Computed values

La2O3 on HfO2 (both amorphous), Hf atom (bonded to 6 O at 1.96 to 2.42 Å; 0.4 Å into the amorphous La2O3 from the interface) in a stack by HSE06 (remark: one small model of the interface) -> IAO atomic charge of hafnium in the electronic ground state 1.47 e
cubic RuAl [Pm-3m], free-standing (110) nanofilm (thickness 1.9 nm), 9 atomic layers, with 7.9 H atoms/nm² adsorbed in an ordered layer on the top face, 300 K, current along [001] by PBEsol on rescaled r²SCAN geometries (remark: not checked against measurements; a slightly lower magnetic state may exist) -> conductance per unit width in the ballistic limit (Fermi energy shifted by -0.2 eV) 27.8 G₀/nm, conductance per unit width in the ballistic limit (Fermi energy shifted by -0.1 eV) 29.2 G₀/nm, conductance per unit width in the ballistic limit (Fermi energy shifted by +0.1 eV) 26.2 G₀/nm, conductance per unit width in the ballistic limit (Fermi energy shifted by +0.2 eV) 24.1 G₀/nm